Relaxed structures from a DFT study of SiH2CH3 adsorbed on Si-terminated MnP-type RhSi(011) (axes b < a < c) precovered with 8.8 Cl per nm²

They can include metastable forms and reference structures, such as a clean host or a free molecule. Learned potentials proposed many of the starting structures, and made any amorphous part.

A slab (CCl14H5Rh48Si49), relaxed in rev-vdW-DF2 with the first 48 atoms held:
117
Lattice="13.2151 0 0 -5.5688 11.9845 0 0 0 25" pbc="T T F"
Si 12.645 1.027 6
Si 5.431 1.414 6
Si 7.949 4.023 6
Si 0.735 4.41 6
Si 3.253 7.019 6
Si 9.255 7.406 6
Si -1.443 10.016 6
Si 4.559 10.403 6
Rh 10.353 0.718 6.726
Rh 1.421 2.201 6.726
Rh 5.657 3.714 6.726
Rh 9.94 5.197 6.726
Rh 0.961 6.71 6.726
Rh 5.244 8.194 6.726
Rh -3.735 9.707 6.726
Rh 0.548 11.19 6.726
Rh 3.475 0.243 6.992
Rh 7.711 1.756 6.992
Rh -1.221 3.239 6.992
Rh 3.015 4.752 6.992
Rh 7.298 6.235 6.992
Rh -1.681 7.748 6.992
Rh 2.602 9.231 6.992
Rh 6.838 10.744 6.992
Si 3.701 2.543 7.718
Si 9.702 2.93 7.718
Si -0.995 5.539 7.718
Si 5.006 5.926 7.718
Si 7.524 8.535 7.718
Si 0.31 8.922 7.718
Si 2.828 11.531 7.718
Si -4.386 11.918 7.718
Si 0.161 2.173 8.795
Si 6.162 2.559 8.795
Si 8.68 5.169 8.795
Si 1.466 5.556 8.795
Si 3.984 8.165 8.795
Si -3.23 8.552 8.795
Si -0.712 11.161 8.795
Si 5.289 11.548 8.795
Rh 6.848 0.35 9.521
Rh 11.084 1.863 9.521
Rh 2.152 3.346 9.521
Rh 6.388 4.859 9.521
Rh -2.544 6.343 9.521
Rh 1.692 7.856 9.521
Rh 5.975 9.339 9.521
Rh -3.004 10.852 9.521
Rh 4.245 1.418 9.738
Rh 8.441 2.926 9.803
Rh -0.462 4.402 9.787
Rh 3.754 5.923 9.79
Rh 8.059 7.397 9.787
Rh -0.956 8.911 9.757
Rh 3.361 10.393 9.793
Rh 7.573 11.927 9.793
Si 9.086 0.728 10.508
Si 1.977 1.067 10.482
Si 4.418 3.707 10.529
Si 10.472 4.06 10.506
Si -0.292 6.721 10.496
Si 5.786 7.056 10.501
Si 8.244 9.725 10.504
Si 1.07 10.059 10.508
Si 5.612 0.402 11.641
Si 11.624 0.795 11.595
Si 0.954 3.387 11.593
Si 6.901 3.752 11.614
Si 9.46 6.37 11.592
Si 2.251 6.785 11.586
Si 4.801 9.407 11.601
Si -2.42 9.839 11.646
Rh 3.308 0.164 12.221
Rh -1.357 3.084 12.286
Rh 2.912 4.576 12.311
Rh 7.16 6.066 12.29
Rh -1.764 7.574 12.257
Rh 2.493 9.069 12.292
Rh 6.777 10.574 12.314
Rh 7.572 1.533 12.41
Rh 8.83 8.567 12.44
Rh 0.681 1.139 12.458
Rh 9.186 4.11 12.476
Rh 0.298 5.605 12.473
Rh 4.529 7.145 12.468
Rh -0.146 10.116 12.458
Rh 4.129 11.611 12.478
Rh 4.979 2.66 12.628
Si -1.933 5.222 13.32
Si 0.436 7.928 13.288
Si 6.616 8.237 13.321
Si -4.154 10.953 13.297
Si 9.793 1.951 13.362
Si 2.726 2.192 13.386
Si 5.109 4.995 13.357
Si 1.877 11.207 13.356
H 4.885 2.526 14.286
Cl -3.003 7.947 14.347
Cl -0.46 2.118 14.361
Cl 1.669 4.984 14.389
Cl 8.025 5.085 14.383
Cl 3.352 8.097 14.372
Cl 5.548 10.968 14.39
Si 6.247 1.533 14.48
H 5.437 0.291 14.689
Cl 0.25 8.061 15.344
Cl 9.812 1.938 15.431
Cl -1.883 5.136 15.383
Cl 4.957 5.092 15.427
Cl 6.688 8.15 15.384
Cl -4.069 10.896 15.359
Cl 2.152 10.996 15.43
Cl 2.648 2.128 15.468
H 7.192 3.196 16.114
C 6.668 2.236 16.163
H 7.268 1.509 16.723
H 5.702 2.377 16.675

A slab (CCl14H5Rh48Si49), relaxed in rev-vdW-DF2 with the first 48 atoms held:
117
Lattice="13.2151 0 0 -5.5688 11.9845 0 0 0 25" pbc="T T F"
Si 12.645 1.027 6
Si 5.431 1.414 6
Si 7.949 4.023 6
Si 0.735 4.41 6
Si 3.253 7.019 6
Si 9.255 7.406 6
Si -1.443 10.016 6
Si 4.559 10.403 6
Rh 10.353 0.718 6.726
Rh 1.421 2.201 6.726
Rh 5.657 3.714 6.726
Rh 9.94 5.197 6.726
Rh 0.961 6.71 6.726
Rh 5.244 8.194 6.726
Rh -3.735 9.707 6.726
Rh 0.548 11.19 6.726
Rh 3.475 0.243 6.992
Rh 7.711 1.756 6.992
Rh -1.221 3.239 6.992
Rh 3.015 4.752 6.992
Rh 7.298 6.235 6.992
Rh -1.681 7.748 6.992
Rh 2.602 9.231 6.992
Rh 6.838 10.744 6.992
Si 3.701 2.543 7.718
Si 9.702 2.93 7.718
Si -0.995 5.539 7.718
Si 5.006 5.926 7.718
Si 7.524 8.535 7.718
Si 0.31 8.922 7.718
Si 2.828 11.531 7.718
Si -4.386 11.918 7.718
Si 0.161 2.173 8.795
Si 6.162 2.559 8.795
Si 8.68 5.169 8.795
Si 1.466 5.556 8.795
Si 3.984 8.165 8.795
Si -3.23 8.552 8.795
Si -0.712 11.161 8.795
Si 5.289 11.548 8.795
Rh 6.848 0.35 9.521
Rh 11.084 1.863 9.521
Rh 2.152 3.346 9.521
Rh 6.388 4.859 9.521
Rh -2.544 6.343 9.521
Rh 1.692 7.856 9.521
Rh 5.975 9.339 9.521
Rh -3.004 10.852 9.521
Rh 7.575 11.936 9.743
Rh 4.234 1.412 9.788
Rh 8.446 2.93 9.797
Rh -0.46 4.399 9.782
Rh 3.749 5.927 9.78
Rh 8.048 7.392 9.793
Rh -0.951 8.919 9.77
Rh 3.349 10.378 9.758
Si 9.093 0.709 10.515
Si 1.945 1.074 10.492
Si 4.393 3.736 10.514
Si 10.484 4.053 10.503
Si -0.269 6.718 10.499
Si 8.216 9.724 10.467
Si 1.081 10.062 10.475
Si 5.745 7.086 10.569
Si 5.635 0.403 11.59
Si 11.61 0.721 11.643
Si 0.964 3.386 11.601
Si 6.926 3.803 11.595
Si 9.47 6.365 11.59
Si 2.295 6.814 11.638
Si 4.788 9.4 11.64
Si -2.461 9.769 11.573
Rh 6.822 10.508 12.209
Rh 3.335 0.076 12.258
Rh 7.594 1.58 12.316
Rh -1.347 3.05 12.271
Rh 2.938 4.589 12.319
Rh 7.176 6.077 12.321
Rh -1.754 7.542 12.263
Rh 8.863 8.582 12.436
Rh 2.471 9.089 12.361
Rh -0.197 10.112 12.434
Rh 0.687 1.121 12.464
Rh 4.986 2.617 12.477
Rh 9.212 4.107 12.474
Rh 0.313 5.581 12.455
Rh 4.077 11.589 12.464
Rh 4.554 7.188 12.68
Si 9.819 1.9 13.319
Si 2.758 2.218 13.322
Si -1.91 5.197 13.315
Si 0.453 7.944 13.32
Si -4.326 10.927 13.344
Si 1.802 11.238 13.318
Si 5.119 4.945 13.396
Si 6.662 8.288 13.357
Cl -3.008 7.917 14.345
Cl -1.466 11.036 14.336
Cl 6.374 2.025 14.382
Cl -0.489 2.088 14.368
Cl 1.7 5.034 14.403
Cl 8.077 5.077 14.383
H 4.211 7.119 14.353
Si 3.513 8.669 14.489
H 5.45 10.357 14.694
C 4.596 9.994 15.285
Cl 9.723 1.806 15.389
Cl 2.784 2.125 15.382
Cl -1.878 5.078 15.377
Cl 0.172 7.912 15.373
Cl 6.933 8.025 15.411
Cl -4.489 10.957 15.404
Cl 1.573 11.181 15.394
Cl 5.061 4.832 15.47
H 3.962 10.854 15.526
H 2.665 8.128 15.577
H 4.986 9.596 16.233

A slab (CCl14H5Rh48Si49), relaxed in rev-vdW-DF2 with the first 48 atoms held:
117
Lattice="13.2151 0 0 -5.5688 11.9845 0 0 0 25" pbc="T T F"
Si 12.645 1.027 6
Si 5.431 1.414 6
Si 7.949 4.023 6
Si 0.735 4.41 6
Si 3.253 7.019 6
Si 9.255 7.406 6
Si -1.443 10.016 6
Si 4.559 10.403 6
Rh 10.353 0.718 6.726
Rh 1.421 2.201 6.726
Rh 5.657 3.714 6.726
Rh 9.94 5.197 6.726
Rh 0.961 6.71 6.726
Rh 5.244 8.194 6.726
Rh -3.735 9.707 6.726
Rh 0.548 11.19 6.726
Rh 3.475 0.243 6.992
Rh 7.711 1.756 6.992
Rh -1.221 3.239 6.992
Rh 3.015 4.752 6.992
Rh 7.298 6.235 6.992
Rh -1.681 7.748 6.992
Rh 2.602 9.231 6.992
Rh 6.838 10.744 6.992
Si 3.701 2.543 7.718
Si 9.702 2.93 7.718
Si -0.995 5.539 7.718
Si 5.006 5.926 7.718
Si 7.524 8.535 7.718
Si 0.31 8.922 7.718
Si 2.828 11.531 7.718
Si -4.386 11.918 7.718
Si 0.161 2.173 8.795
Si 6.162 2.559 8.795
Si 8.68 5.169 8.795
Si 1.466 5.556 8.795
Si 3.984 8.165 8.795
Si -3.23 8.552 8.795
Si -0.712 11.161 8.795
Si 5.289 11.548 8.795
Rh 6.848 0.35 9.521
Rh 11.084 1.863 9.521
Rh 2.152 3.346 9.521
Rh 6.388 4.859 9.521
Rh -2.544 6.343 9.521
Rh 1.692 7.856 9.521
Rh 5.975 9.339 9.521
Rh -3.004 10.852 9.521
Rh 4.249 1.417 9.738
Rh 8.449 2.932 9.782
Rh -0.465 4.392 9.777
Rh 3.756 5.931 9.788
Rh 8.049 7.39 9.785
Rh -0.955 8.903 9.755
Rh 3.36 10.389 9.802
Rh 7.571 11.922 9.786
Si 9.102 0.718 10.509
Si 1.968 1.07 10.472
Si 4.404 3.721 10.501
Si 10.481 4.056 10.51
Si -0.264 6.705 10.507
Si 5.77 7.066 10.542
Si 8.24 9.719 10.493
Si 1.076 10.046 10.488
Si 5.625 0.365 11.641
Si 11.631 0.777 11.593
Si 0.955 3.38 11.582
Si 6.932 3.791 11.589
Si 9.465 6.37 11.581
Si 2.29 6.794 11.614
Si 4.788 9.363 11.62
Si -2.407 9.813 11.639
Rh 3.31 0.125 12.176
Rh -1.748 7.56 12.237
Rh 7.622 1.578 12.272
Rh -1.351 3.063 12.29
Rh 2.927 4.566 12.275
Rh 7.178 6.055 12.326
Rh 6.79 10.561 12.305
Rh 8.841 8.558 12.425
Rh 2.491 9.04 12.393
Rh -0.131 10.102 12.445
Rh 0.709 1.147 12.477
Rh 4.981 2.591 12.464
Rh 9.23 4.135 12.49
Rh 0.31 5.606 12.505
Rh 4.124 11.572 12.492
Rh 4.585 7.151 12.639
Si 9.804 1.936 13.335
Si -1.915 5.216 13.343
Si 0.457 7.911 13.333
Si -4.136 10.941 13.286
Si 1.865 11.219 13.328
Si 2.797 2.123 13.389
Si 5.116 4.898 13.371
Si 6.664 8.247 13.354
H 4.414 6.979 14.3
Cl -3.031 7.879 14.322
Cl -0.504 2.034 14.377
Cl 6.399 2.017 14.35
Cl 1.594 4.635 14.353
Cl 8.063 5.098 14.404
Cl 5.554 10.951 14.387
Si 3.103 8.018 14.489
H 2.207 6.879 14.813
Cl -4.041 10.864 15.346
Cl 9.677 1.934 15.399
Cl 2.937 1.979 15.444
Cl -1.836 5.113 15.408
Cl 6.822 8.161 15.422
Cl -0.003 8.273 15.352
Cl 1.696 11.244 15.392
Cl 5.035 4.791 15.454
H 4.141 9.656 16.135
C 3.557 8.733 16.158
H 4.138 7.946 16.666
H 2.622 8.893 16.712

A slab (CCl14H5Rh48Si49), relaxed in rev-vdW-DF2 with the first 48 atoms held:
117
Lattice="13.2151 0 0 -5.5688 11.9845 0 0 0 25" pbc="T T F"
Si 12.645 1.027 6
Si 5.431 1.414 6
Si 7.949 4.023 6
Si 0.735 4.41 6
Si 3.253 7.019 6
Si 9.255 7.406 6
Si -1.443 10.016 6
Si 4.559 10.403 6
Rh 10.353 0.718 6.726
Rh 1.421 2.201 6.726
Rh 5.657 3.714 6.726
Rh 9.94 5.197 6.726
Rh 0.961 6.71 6.726
Rh 5.244 8.194 6.726
Rh -3.735 9.707 6.726
Rh 0.548 11.19 6.726
Rh 3.475 0.243 6.992
Rh 7.711 1.756 6.992
Rh -1.221 3.239 6.992
Rh 3.015 4.752 6.992
Rh 7.298 6.235 6.992
Rh -1.681 7.748 6.992
Rh 2.602 9.231 6.992
Rh 6.838 10.744 6.992
Si 3.701 2.543 7.718
Si 9.702 2.93 7.718
Si -0.995 5.539 7.718
Si 5.006 5.926 7.718
Si 7.524 8.535 7.718
Si 0.31 8.922 7.718
Si 2.828 11.531 7.718
Si -4.386 11.918 7.718
Si 0.161 2.173 8.795
Si 6.162 2.559 8.795
Si 8.68 5.169 8.795
Si 1.466 5.556 8.795
Si 3.984 8.165 8.795
Si -3.23 8.552 8.795
Si -0.712 11.161 8.795
Si 5.289 11.548 8.795
Rh 6.848 0.35 9.521
Rh 11.084 1.863 9.521
Rh 2.152 3.346 9.521
Rh 6.388 4.859 9.521
Rh -2.544 6.343 9.521
Rh 1.692 7.856 9.521
Rh 5.975 9.339 9.521
Rh -3.004 10.852 9.521
Rh -0.947 8.935 9.729
Rh 4.236 1.412 9.793
Rh 8.441 2.928 9.799
Rh -0.463 4.401 9.793
Rh 3.747 5.926 9.783
Rh 8.048 7.385 9.755
Rh 3.352 10.392 9.785
Rh 7.574 11.926 9.797
Si 9.091 0.73 10.495
Si 1.965 1.062 10.516
Si 4.411 3.719 10.531
Si 10.468 4.082 10.508
Si -0.299 6.731 10.474
Si 5.777 7.064 10.483
Si 8.22 9.705 10.509
Si 1.059 10.07 10.511
Si 5.642 0.42 11.622
Si 11.621 0.829 11.605
Si 0.947 3.389 11.596
Si 6.907 3.756 11.605
Si 9.491 6.434 11.647
Si 2.222 6.785 11.59
Si 4.757 9.411 11.582
Si -2.462 9.748 11.618
Rh 7.167 6.102 12.245
Rh -1.702 7.552 12.19
Rh 3.345 0.079 12.287
Rh -1.353 3.115 12.317
Rh 2.913 4.57 12.309
Rh 2.465 9.075 12.277
Rh 6.72 10.578 12.298
Rh 7.582 1.55 12.408
Rh 9.162 4.111 12.448
Rh 0.687 1.124 12.484
Rh 0.305 5.606 12.47
Rh 4.502 7.143 12.452
Rh 8.802 8.638 12.464
Rh -0.17 10.126 12.502
Rh 4.108 11.626 12.469
Rh 4.988 2.664 12.623
Si 9.809 1.978 13.346
Si 5.101 5.009 13.341
Si -1.975 5.343 13.292
Si 0.374 7.94 13.347
Si 6.554 8.241 13.277
Si 2.729 2.204 13.375
Si -4.294 10.901 13.37
Si 1.879 11.219 13.379
H 4.917 2.531 14.286
Cl 8.012 5.132 14.339
Cl -0.441 2.175 14.382
Cl 1.658 4.971 14.386
Cl 3.326 8.087 14.361
Cl -1.598 10.807 14.356
Cl 5.482 10.939 14.372
Si 6.365 1.681 14.498
H 5.627 0.439 14.812
Cl 6.734 8.115 15.333
Cl 9.855 1.964 15.415
Cl 4.951 5.114 15.41
Cl -2.072 5.412 15.354
Cl 0.271 7.963 15.409
Cl -4.507 10.937 15.432
Cl 2.16 10.981 15.445
Cl 2.668 2.093 15.457
H 7.359 3.346 16.146
C 6.797 2.409 16.169
H 7.355 1.649 16.73
H 5.828 2.575 16.668
